DFT results

With MGGAC, we obtain for silicon carbide (SiC) (P3m1) (-1% biaxial strain in the (11-20) plane) a reciprocal of the direction-averaged inverse hole effective mass of 0.574 mₑ. In experiments on unstrained SiC (alpha, wurtzite, P63mc), the hole mass is 1 m_e (300 K).